{"formula": "amorphous In-Ga-Zn-O (In:Ga:Zn = 2:1:2)", "case": "In atom (bonded to 5 O and 1 H; to 5 O without the defect; 1.83 Å from the defect) at interstitial H (charge -1; as H on metal; nearest metals Zn at 1.8 Å, In at 1.8 Å, Zn at 3.0 Å, Ga at 3.0 Å and In at 3.0 Å)", "xc": "r²SCAN", "remark": "such values missed their lab check, which had only other elements; a learned potential made the glass; usually not the lowest form at this charge; includes a lasting rearrangement of the glass", "quadrupole coupling C_Q of ¹¹⁵In [MHz]": 213, "field-gradient asymmetry η": 0.61}
{"formula": "the reaction Mo(CH2CHCH2)Cp(CO)2* → Mo(CH2CHCH2)(CO)2* + (Cp)* on Mo(110) precovered with 4.6 NH per nm²", "case": "1.75 nm² cell", "xc": "harmonic transition-state theory on rev-vdW-DF2", "remark": "this method missed its lab check on clean surfaces' barriers; a lower path may have been missed; only an estimate, as no saddle converged; may be too fast, as any rise to the separated fragments isn't counted; DFT didn't follow the whole path", "log10 of the forward rate constant in s⁻¹ (200 °C)": -9.3, "log10 of the forward rate constant in s⁻¹ (300 °C)": -5.4, "log10 of the forward rate constant in s⁻¹ (400 °C)": -2.6, "log10 of the reaction probability per collision from the gas (300 °C, if the layer doesn't block it)": 0.0}
{"formula": "surface reaction PF(ads) → F(ads) + P(ads) on Al/Ir-terminated IrAl(110)", "xc": "harmonic transition-state theory on optB88-vdW//rev-vdW-DF2", "remark": "the same calculation in rev-vdW-DF2 missed its lab check on barriers; an adsorbate has partly split; the saddle has no imaginary mode on a rigid slab; the saddle is mainly another motion than the bond's breaking", "log10 of the forward rate constant in s⁻¹ (200 °C)": 10.6, "log10 of the forward rate constant in s⁻¹ (300 °C)": 11.0, "log10 of the forward rate constant in s⁻¹ (400 °C)": 11.3}
{"formula": "HfO2 (Pca2₁) doped with Ti at 18.8% of the cation sublattice", "case": "zero stress, one Hf26Ti6O64 special quasirandom structure (SQS)", "xc": "r²SCAN", "remark": "not checked against measurements; uncertain, as one strain is very soft", "Hill bulk modulus [GPa]": 104, "Hill shear modulus [GPa]": 89}
{"formula": "AlCl3 adsorbate on Rh(111)", "xc": "detailed balance with unit sticking on optB88-vdW//rev-vdW-DF2", "remark": "the same calculation in rev-vdW-DF2 missed its lab check on binding energies; some starts fell apart, so it may be short-lived", "log10 of the desorption rate constant in s⁻¹ (200 °C)": -5.6, "log10 of the desorption rate constant in s⁻¹ (300 °C)": -1.9, "log10 of the desorption rate constant in s⁻¹ (400 °C)": 0.7}
{"formula": "α-cristobalite SiO2(101) with 4.9 Cl per nm² and adsorbed SiH4", "case": "molecular adsorbate, areal density 0.61 nm⁻²", "xc": "r2SCAN+rVV10", "remark": "not checked against measurements", "adsorption energy (negative if bound) [eV]": -0.22}
{"formula": "wurtzite-structure AlN containing 12.5 at.% zinc and 4.17 at.% tungsten relative to total cations", "case": "zero stress, one Al40Zn6W2N48 special quasirandom structure (SQS)", "xc": "PBEsol", "remark": "the same calculation in r2SCAN+rVV10 missed its lab check", "optical permittivity perpendicular to c": 5.20, "optical permittivity along c": 5.68}
{"formula": "amorphous In-Zn oxide (In:Zn = 1:3)", "case": "O atom (bonded to 2 In and 2 Zn; 3.35 Å from the defect) (the lower in coupling of 2 such) at interstitial H (charge -1; as a hydroxyl; nearest metals Zn at 2.3 Å, Zn at 2.4 Å, In at 2.7 Å, Zn at 2.7 Å and Zn at 2.8 Å)", "xc": "HSE06 on r2SCAN geometries", "remark": "such values missed their lab check; a learned potential made the glass; it may ionize in a larger cell; metals trap two of the electrons, and in HSE06 such forms are almost never as stable as charge +1; the sign means little, as η is near 1", "quadrupole coupling C_Q of ¹⁷O [MHz]": -1.74}
{"formula": "Si(111) with all top-layer Si atoms singly H-terminated", "case": "reaction Si-H* + AlCl3 → Si-AlCl2* + HCl (ligand exchange on a hydrogen-ended surface), periodic cell with a 1.15 nm² cross section", "xc": "RPBE//r2SCAN+rVV10", "remark": "not checked against measurements", "activation barrier (from the adsorbed state) [eV]": 1.61, "transition-state energy (relative to the separated reactants) [eV]": 1.63, "reverse barrier (from the adsorbed products) [eV]": 0.49, "overall barrier (largest rise from any state to a later one, desorption included) [eV]": 1.63}
{"formula": "low-density a-InGaZnO4 model with ρ = 5.53 g·cm⁻³", "case": "O atom (neighbours Ga at 1.82 Å (which has 3 O), Zn at 1.98 Å (4 O), In at 2.14 Å (5 O); 2.84 Å from the defect) at an O vacancy (charge +1; the missing O was bonded to 1 In and 2 Ga; nearest metals Ga at 1.7 Å, In at 2.2 Å, Ga at 2.5 Å, Zn at 3.0 Å and Ga at 3.5 Å)", "xc": "HSE06 on r2SCAN geometries", "remark": "not checked against measurements; a learned potential made the glass; it may ionize in a larger cell; this form is never the stable one in HSE06", "isotropic ¹⁷O hyperfine coupling [MHz]": -31.6, "principal ¹⁷O hyperfine value (smallest in size) [MHz]": -18.9, "principal ¹⁷O hyperfine value (middle in size) [MHz]": -19.3, "principal ¹⁷O hyperfine value (largest in size) [MHz]": -56.7}
{"formula": "the first transition state in the aqueous cleavage of the Si-Ge bond of SiH(GeH3)F-GeH3 (a cluster model of SiGe) by water", "case": "3 further explicit waters, in pure water, associative path; at this point: Si-O forms and 2 H transfers", "xc": "B3LYP-D4/C-PCM", "Si-Ge distance (bond to the leaving group) [Å]": 2.402, "magnitude of the imaginary frequency [cm-1]": 400, "Si-O distance (forming bond) [Å]": 1.886, "angle between the forming bond and the bond to the leaving group [degrees]": 90}
{"formula": "gas-phase dissociative electron attachment e⁻ + WPhF5 → WPhF4⁻ + F", "xc": "B2GP-PLYP-D3(BJ)//ωB97X-D3(BJ)", "remark": "not checked against measurements", "thermochemical threshold energy at 0 K [eV]": 2.11}
{"formula": "freestanding (100)-oriented Hf0.5Zr0.5O2 thin film 8 cation layers thick, cut from the ferroelectric orthorhombic Pca2_1 phase", "case": "polar axis ∥ c, alternating Hf/Zr planes, relaxed in-plane cell, as-cut areas, clean, +/− faces from as-cut P", "xc": "r2SCAN+rVV10", "remark": "not checked against measurements", "energy of the crystal that it was cut from relative to the bulk monoclinic (P21/c) phase [meV per cation]": 38.7}
{"formula": "bare W(110) surface", "case": "reaction Hf(MeCp)2Me(OMe) → Hf(MeCp)2(OMe)* + Me* (Hf(MeCp)2Me(OMe) = methoxo(methyl)bis(methylcyclopentadienyl)hafnium) at a full inhibitor layer of pyridine (bound by pyridine → C5H4N* + ½ H2; 4.7 per nm²), less one molecule per cell,, 10 Pa gas pressure, 1.48 nm² cell", "xc": "transition-state theory on r2SCAN+rVV10", "remark": "not checked against measurements; a product has no bond to the surface, and might desorb; the product can fall back, so it assumes a further step that takes 1 s; with estimated vibrations", "log10 of the net rate per site in s⁻¹, ignoring competing reactions (150 °C)": -14.8, "log10 of the net rate per site in s⁻¹, ignoring competing reactions (250 °C)": -14.0, "log10 of the net rate per site in s⁻¹, ignoring competing reactions (350 °C)": -14.5}
{"formula": "substitutional Cu on the Al site at the Σ3 (112)[1-10] symmetric tilt grain boundary of CsCl-type RhAl", "case": "1 solute atom per 0.87 nm²", "xc": "PBEsol", "remark": "not checked against measurements", "Rice-Wang change in the work of separation per solute atom (negative if embrittling) (solute at its most stable site on either fracture surface) [eV]": 0.56}
{"formula": "amorphous In-Ga-Zn-O (In:Ga:Zn = 5:1:6)", "case": "O atom (bonded to 1 In and 2 Zn; 3.80 Å from the defect) at interstitial H (charge -1; as H on metal; nearest metals Zn at 1.6 Å, In at 2.0 Å, Zn at 3.0 Å, Ga at 3.1 Å and Zn at 3.2 Å)", "xc": "r²SCAN", "remark": "such values missed their lab check; a learned potential made the glass; usually not the lowest form at this charge", "quadrupole coupling C_Q of ¹⁷O [MHz]": -3.35, "field-gradient asymmetry η": 0.86}
{"formula": "gas-phase dissociative ionization e⁻ + SnF4(NHMe2) → SnF3(NHMe2) + F⁺ + 2 e⁻", "xc": "r2SCAN-D4//ωB97X-D3(BJ)", "remark": "not checked against measurements", "thermochemical threshold energy at 0 K [eV]": 22.29}
{"formula": "fluorine-functionalized amorphous HfO2 at a coverage of 6.7 F/nm²", "case": "MoF6 adsorbed, 10 Pa gas pressure, 1.19 nm² cell", "xc": "transition-state theory on optB88-vdW//r2SCAN+rVV10", "remark": "not checked against measurements; includes a rearrangement of the surface; one patch of a glass that a learned potential made; the slab has a lower form", "log10 of the equilibrium fractional coverage by the intact molecule, ignoring reactions (250 °C)": -2.4}
{"formula": "wurtzite GaN", "sg": "P63mc", "case": "B on Ga's site next to a vacancy of Ga, charge -2, spin 1/2, about C1 symmetry, nucleus: Ga with 4 N at 1.92 to 2.00 Å, 3.26 Å from the atom with the most spin", "xc": "HSE06", "quadrupole coupling eQVzz/h of ⁶⁹Ga [MHz]": -7.41, "field-gradient asymmetry η": 0.85, "net spin on the atom (in its Voronoi cell) [electrons]": -0.002, "net p spin on the atom (in its PAW sphere) [electrons]": -0.001}
{"formula": "interstitial Cu atom in a-SiOₓ (x = 1.5)", "case": "EF = Eg/2 above the VBM", "xc": "r²SCAN", "remark": "not checked against measurements; the glass is a bond-switching model", "most stable charge state [e]": 0.00}
{"formula": "orthorhombic SrZn5", "sg": "Pnma, no. 62", "case": "r²SCAN geometry, b < c < a setting", "xc": "PBEsol + Boltzmann transport with a constant relaxation time", "remark": "the same calculation in r2SCAN missed its lab check on Hall coefficients for a constant mean free path; a component's sign depends on the scattering that is assumed", "ordinary weak-field Hall coefficient at 295 K (negative if electron-like) (field along a) [×10⁻¹⁰ m³/C]": 1.11, "ordinary weak-field Hall coefficient at 295 K (negative if electron-like) (field along b) [×10⁻¹⁰ m³/C]": 0.179, "ordinary weak-field Hall coefficient at 295 K (negative if electron-like) (field along c) [×10⁻¹⁰ m³/C]": -1.43, "ordinary weak-field Hall coefficient at 295 K (negative if electron-like) (averaged over directions) [×10⁻¹⁰ m³/C]": -0.047}
{"formula": "the gas-phase dissociation VF5 → VF4 + F", "xc": "PBE0-D3(BJ)//ωB97X-D3(BJ)", "remark": "not checked against measurements; a structure keeps a stray imaginary mode", "bond dissociation energy at 0 K [eV]": 2.52}
{"formula": "(100)-oriented HfF4 surface", "case": "reaction Hf* + F* + CH3SH(g) → Hf(SCH3)* + HF(g) at a top Hf atom (originally bonded to 6 F), lateral cell area of 1.52 nm²", "xc": "HSE06-D3(BJ)//r2SCAN+rVV10", "remark": "not checked against measurements", "reaction energy of the ligand's uptake [eV]": 0.42}
{"formula": "InEt3 adsorbed on hydroxylated β-Ga2O3(010), with 5.8 terminal OH and 5.8 bridging OH per nm²", "case": "molecular adsorbate, areal density 0.73 nm⁻²", "xc": "HSE06-D3//r2SCAN+rVV10", "remark": "not checked against measurements", "adsorption energy (negative if bound) [eV]": -1.31}
{"formula": "amorphous Si3N4 with 4.3 NH2 and 4.3 NH per nm²", "case": "(1,3-cyclohexadiene)(p-cymene)ruthenium adsorbed on a full inhibitor layer of acetic acid (bound by AcOH + NH2* → C2H3O2* + NH3; 4.3 per nm²), 1.16 nm² cell", "xc": "transition-state theory on HSE06-D3(BJ)//r2SCAN+rVV10", "remark": "not checked against measurements; one patch of a glass that a learned potential made; the slab has a lower form; with estimated vibrations", "Arrhenius activation energy of molecular desorption (250 °C) [eV]": 0.87, "log10 of the rate constant of molecular desorption in s⁻¹ (150 °C)": 8.5, "log10 of the rate constant of molecular desorption in s⁻¹ (250 °C)": 10.5, "log10 of the rate constant of molecular desorption in s⁻¹ (350 °C)": 11.9}
{"formula": "Si0.5Ge0.5(100)-(2×1) with one Cl per dimer atom, after substituting F for 3.3 Cl per nm²", "case": "lateral cell area of 1.23 nm²", "xc": "HSE06//r2SCAN+rVV10", "remark": "one random arrangement of the alloy; r2SCAN+rVV10 missed its lab check on level shifts", "highest occupied level of the slab's upper half (relative to vacuum) [eV]": -6.90, "lowest unoccupied level of the slab's upper half (relative to vacuum) [eV]": -5.25}
{"formula": "H interstitial in amorphous In-Ga-Zn-O (In:Ga:Zn = 3:1:2)", "case": "N = 168 atoms, sample 5", "xc": "HSE06 (relaxed in HSE06) + transition-state theory with r2SCAN prefactors", "remark": "a learned potential made the glass; the activation energy is too high, to judge by measurements; the highest saddle's energy is only estimated", "activation energy of the defect's diffusivity (charge +1, 100 to 400 °C) [eV]": 1.14, "log10 of the diffusivity's Arrhenius prefactor in cm²/s (charge +1, 100 to 400 °C)": -1.3}
{"formula": "Ru", "sg": "P63/mmc", "case": "(0001) surface, unreconstructed", "xc": "r2SCAN+rVV10 on rescaled PBEsol geometries", "remark": "not checked against measurements", "surface energy [J/m2]": 3.18}
{"formula": "zinc-blende silicon carbide", "case": "Co_Si defect, lowest formation energy configuration for each q", "xc": "r²SCAN", "remark": "not checked against measurements", "relaxation volume (charge 0) [Å³]": 0.8, "slope of the formation energy with tensile biaxial strain in the (001) plane (charge 0, minimum over orientations) [meV/%]": -25, "slope of the formation energy with tensile biaxial strain in the (001) plane (charge 0, maximum over orientations) [meV/%]": 5, "slope of the formation energy with tensile strain under uniaxial stress along [110] (charge 0, minimum over orientations) [meV/%]": -13, "slope of the formation energy with tensile strain under uniaxial stress along [110] (charge 0, maximum over orientations) [meV/%]": 2}
{"formula": "CHNH(ads) → CH(ads) + NH(ads) on Al3Ti(110) with Al termination", "xc": "rev-vdW-DF2", "remark": "not checked against measurements", "reaction energy (each species adsorbed separately) [eV]": -1.11}
{"formula": "Ni adatom on Ni-terminated δ-Ni2Si(100)", "case": "non-reconstructed surface, lowest-γ termination", "xc": "PBEsol", "remark": "the same calculation in r2SCAN missed its lab check on pure metals' adatoms; a lower path may exist", "migration barrier (across [010]) [eV]": 1.42, "activation energy of diffusion, formation plus migration (across [010], stoichiometric crystal at 300 °C) [eV]": 1.86}
{"formula": "amorphous In-Sn-Zn-O (In:Sn:Zn = 1:1:1)", "xc": "HSE06", "remark": "a learned potential made the glass; not checked against measurements", "share of the highest filled state on In [%]": 2, "share of the highest filled state on Sn [%]": 1, "share of the highest filled state on Zn [%]": 11, "share of the highest filled state on O [%]": 86}